Simulation summary

Formula	Space group	System	Method	Remark	Total spin magnetic moment of the cell [μB]	Maximum site-projected spin moment [μB]
β1-UK2F6	-	calcium-on-potassium substitution (Ca_K), with 25% calcium	r2SCAN-L	-	5	2.450
tetragonal Cu2BaO2	I41/amd	zirconium-on-copper substitution (Zr_Cu), site fraction 1/12	PBEsol	doubtful	0.407	0.126
In2S3	I41/amd	Ge substituting for In (site 1 of 3), 1 in 16	vdW-DF2	doubtful	0.106	0.028
trigonal Pd2MnO6	P-31m	neutral palladium vacancy (V_Pd), simulation box of 27 atoms	r2SCAN	-	5.001	2.444
Zn2PN3	Cmc21	Ni substituting for P, 25% Ni	r2SCAN+rVV10	-	1	0.632
monoclinic TiGeO4	P2/c	antimony-on-titanium substitution (Sb_Ti), site fraction 1/4	SCAN+rVV10	doubtful	0.522	0.173
SrB2PtO6	R-3	Ge substituting for B, 7.14% Ge	HSE06	-	1	0.198
monoclinic HfY2MgO6	P21/c	phosphorus-on-oxygen substitution (P_O) (site 3 of 3), site fraction 1/24	optB88-vdW	-	1	0.637
triclinic In2SiO5	P-1	neutral silicon vacancy (V_Si) (site 1 of 2), simulation box of 32 atoms	r2SCAN+D3(BJ)-ATM	-	4	0.954
trigonal Al2AsSb	P3m1	neutral antimony vacancy (V_Sb) (site 1 of 2), simulation box of 32 atoms	rev-vdW-DF2	doubtful	0.445	0.049
monoclinic BaNaBO3	C2/m	hydrogen-on-oxygen substitution (H_O) (site 1 of 2), site fraction 1/24	PBEsol	-	1	0.064
orthorhombic WBa2O5	Pnma	gold-on-tungsten substitution (Au_W), site fraction 1/4	BEEF-vdW	-	1.002	0.149